Calculated properties

Crystal & Space group & Case & measured & Method & Result \\
\hline
Hg1 Mo1 Ta2 & Fm-3m & - & - & r2SCAN & lowest optical phonon at the zone centre (negative if imaginary) 118.9 cm⁻¹ \\
O5 Sb1 Ta1 & Cmcm & - & - & PBE & lowest optical phonon at the zone centre (negative if imaginary) 48.56 cm⁻¹ \\
2H-WSe2 & P63/mmc & -1.2% uniaxial strain along [0001] & - & PBE+D3(BJ) & lowest optical phonon at the zone centre (negative if imaginary) 28.88 cm⁻¹; mean electronic relative permittivity 13.37 \\
ZnWO4 & P2/c & - & refractive index 2.2 & PBEsol & lowest optical phonon at the zone centre (negative if imaginary) 91.05 cm⁻¹; mean electronic relative permittivity 5.461; long-wavelength refractive index (mean over directions) 2.337 \\
Li2 O6 Sb1 Ta1 & P4/m & - & - & SevenNet-l3i5 (machine-learned potential) & lowest optical phonon at the zone centre (negative if imaginary) -191.4 cm⁻¹ \\
MgCu2-type Au2Na & - & in the unit cell of Au2Bi & - & PBE & lowest optical phonon at the zone centre (negative if imaginary) 56.84 cm⁻¹ \\
ordered NaTa0.5Nb0.5O3 & R3 & - & - & PBE & lowest optical phonon at the zone centre (negative if imaginary) 79.34 cm⁻¹; mean electronic relative permittivity 5.192 \\
Co1 Ti1 Zn2 & Fm-3m & - & - & MACE-MPA-0 (machine-learned potential) & lowest optical phonon at the zone centre (negative if imaginary) 104.2 cm⁻¹ \\
nickeline (NiAs) & P63/mmc & -2.4% biaxial strain in the (0001) plane & - & PBE & lowest optical phonon at the zone centre (negative if imaginary) 132.8 cm⁻¹ \\
ordered Ga0.75Al0.25As & Amm2 & under 2 GPa pressure & - & GFN1-xTB (tight binding) & lowest optical phonon at the zone centre (negative if imaginary) 39.33 cm⁻¹ \\
ordered Zn0.5Cd0.5Te & P-4m2 & ε_biax = +2.4% in the (001) plane & - & bond-order (force field) & lowest optical phonon at the zone centre (negative if imaginary) 91.06 cm⁻¹ \\
BC8 Si & - & ε_biax = -1% in the (001) plane & - & PET-OMAD-S (machine-learned potential) & lowest optical phonon at the zone centre (negative if imaginary) 43.19 cm⁻¹ \\